r²SCAN+D3(BJ) run on SnGe5S4Se8, atomically thin sheet (remark: doubtful: it includes the strain energy of another functional's geometry) finished: E_mix (reference: Sn3S2Se4 and Ge3S2Se4 sheets of the same type) = -0.550 meV/atom
DFT-LDA run on Sn2GeS2Se4, sheet (remark: doubtful: it includes the strain energy of another functional's geometry) finished: E_mix (reference: Sn3S2Se4 and Ge3S2Se4 sheets of the same type) = 13.18 meV/atom